Formula, Case, Method, Remark, Lower limit of log10 r_uptake(Ru(0001)) − log10 r_uptake(SiO2) at 150 °C, Lower limit of log10 r_uptake(Ru(0001)) − log10 r_uptake(SiO2) at 250 °C, "Upper bound on log10 of the uptake-rate ratio, Ru(0001) to SiO2, at 150 °C", "Upper bound on log10 of the uptake-rate ratio, Ru(0001) to SiO2, at 250 °C"
bare Ru(0001) surface relative to amorphous SiO2 with 4.1 OH nm⁻², "initial uptake of tricarbonyl(1,3-cyclohexadiene)ruthenium after the inhibitor bis(dimethylamino)dimethylsilane (100 Pa; a layer with a one-molecule gap in each cell wherever it stays), precursor pressure of 10 Pa", transition-state theory on optB88-vdW//r2SCAN+rVV10 (no better than guessing on published processes), "r2SCAN+rVV10 missed its lab check on sticking probabilities; first steps on ideal surfaces, not a film's selectivity; one patch of a glass that a learned potential made; the limits are for a further step that takes 1 s or no time; the slab has a lower form; this approach missed its lab check on selectivity; uptake on Ru(0001) may be too high; uptake on SiO2 may be too high", 10.3, 9.4, 12.1, 10.5